Computed values

amorphous In-Zn oxide (In:Zn = 1:3), O atom (of those within 4 Å) whose 1s level changes most at an O vacancy holding one H (charge +1)
functional: r2SCAN ΔSCF
remark: not checked against measurements; a learned potential made the glass; without the cell's charged background, about 0.2 eV higher per unit of positive charge; some sites aren't minima in HSE06; some sites include a lasting rearrangement of the glass
O 1s core-level shift (CLS) averaged over 12 sites and referenced to the mean O binding energy in the defect-free film: 0.15 eV
lowest O 1s core-level shift among 12 sites, relative to the mean O 1s binding energy of the defect-free film: -0.46 eV
highest O 1s core-level shift among 12 sites, relative to the mean O 1s binding energy of the defect-free film: 0.56 eV

Si(NH2)2F-NHSiH3 + H2O reaction in aqueous solution (Si–N cleavage, silicon nitride cluster model), 3 additional explicit water molecules, pure water, associative mechanism
functional: r2SCAN-D4/SMD//B3LYP-D4
remark: this method missed its lab check; ωB97M-V's Si-N barriers are far below those from measured etch rates
activation free energy at 25 °C (largest rise from the reactants or any earlier minimum): 42.6 kJ/mol
log₁₀(k_TST/s⁻¹) per bond (pure H₂O, 25 °C): 5.3